Computed values

Q: What does BEEF-vdW on rev-vdW-DF2 geometries give for an ordered monolayer of the carboxylic acid C12H22O2 (R-COOH → RCOO* + ½ H2, R = undec-10-enyl) on uncoated TiN(100) substrate (3.74 molecules/nm², 1 per cell) (remark: not checked against measurements)?
A: The reaction energy per molecule (from the uncoated surface and the gas, negative if favourable) is -2.82 eV and the work function of the uncoated surface is 3.15 eV.

Q: What does BEEF-vdW on rev-vdW-DF2 geometries give for an ordered monolayer of the amine C12H27N (R-NH2 → RNH2*, R = dodecyl) on adsorbate-free β-phase Ga2O3(010) (1.46 molecules/nm², 1 per cell) (remark: not checked against measurements; the uncoated surface has a lower, rebuilt form)?
A: The reaction energy per molecule (from the uncoated surface and the gas, negative if favourable) is -2.31 eV.

Q: What does r²SCAN+rVV10 on rev-vdW-DF2 geometries give for an ordered monolayer of the carboxylic acid C13H26O2 (R-COOH → RCOO* + H*, R = dodecyl, H* on a surface anion) on uncoated rutile-phase TiO2(110) (2.61 molecules/nm², 1 per cell) (remark: not checked against measurements; sensitive to the slab's thickness)?
A: The reaction energy per molecule (from the uncoated surface and the gas, negative if favourable) is -2.82 eV.

Task: estimate the rev-vdW-DF2 result for an ordered monolayer of the amine C6H7N (R-NH2 → RNH2*, R = phenyl) on Cu(110) (clean surface) (3.72 molecules/nm², 1 per cell) (remark: not checked against measurements; a thicker slab binds a little more weakly).
Answer: reaction energy per molecule (from the uncoated surface and the gas, negative if favourable) -1.04 eV and reaction energy per area (from the uncoated surface and the gas, negative if favourable) -3.9 eV/nm²

Q: What does rev-vdW-DF2 give for an ordered monolayer of the thiol C4H10S (R-SH → RS* + H*, R = butyl, H* on a surface anion) on bare GaN(10-10) (3.04 molecules per nm², 1 per cell) (remark: not checked against measurements)?
A: The reaction energy per molecule (from the uncoated surface and the gas, negative if favourable) is -3.00 eV and the reaction energy per area (from the uncoated surface and the gas, negative if favourable) is -9.1 eV/nm².

Q: What does optB88-vdW on rev-vdW-DF2 geometries give for an ordered monolayer of the silanetriol C2H8O3Si (O-H* + R-Si(OH)3 → O-Si(OH)2R* + H2O, R = ethyl) on 4H-SiC(0001), with one OH on each top Si atom (3.49 molecules per nm², 2 per cell) (remark: not checked against measurements; on the hexagonally stacked one of this polytype's two terraces; the silanes aren't cross-linked)?
A: The reaction energy per molecule (from the uncoated surface and the gas, negative if favourable) is -0.82 eV.

Q: What does optB88-vdW on rev-vdW-DF2 geometries give for an ordered monolayer of the carboxylic acid C13H10O2 (R-COOH → RCOO* + H*, R = biphenyl-4-yl, H* on a surface anion) on bare monoclinic HfO2(001) (3.79 molecules per nm², 2 per cell) (remark: not checked against measurements; the surface may rebuild to a lower form; includes a rearrangement of the surface)?
A: The reaction energy per molecule (from the uncoated surface and the gas, negative if favourable) is -3.38 eV.

Q: What does rev-vdW-DF2 give for an ordered monolayer of the carboxylic acid C7H5F9O2 (R-COOH → RCOO* + ½ H2, R = 1H,1H,2H,2H-perfluorohexyl) on Mo(110) (clean surface) (3.58 molecules/nm², 1 per cell) (remark: not checked against measurements; a carboxylate has bent over, and binds through its carbon too)?
A: The reaction energy per molecule (from the uncoated surface and the gas, negative if favourable) is -2.71 eV and the reaction energy per area (from the uncoated surface and the gas, negative if favourable) is -9.7 eV/nm².